First-principles data

crystal & system & method & remark & ΔE_B(Hf 4f7/2) relative to the substrate line [eV] & Hf 4f7/2 BE shift from the substrate line (initial-state part only) [eV] & final-state relaxation term in BE(Hf 4f7/2) − BE(substrate Hf 4f7/2) [eV] \\
\hline
bare monoclinic HfO2(001) & surface Hf atom (bonded to 6 O, and to Cl of the adsorbate; 1.2 Å below the adsorbate-free surface's top heavy atom; one of 2 alike) beside reacted BCl3 (split into BCl2 (on Hf and O) and Cl (on Hf)), coverage 0.95 per nm² & r²SCAN ΔSCF on r²SCAN+rVV10 geometries & its lab check passed, but had no case like this; the surface is metastable, as it has a lower form; other products may be lower; less sure for a transition metal in a compound & 0.09 & -0.06 & 0.15 \\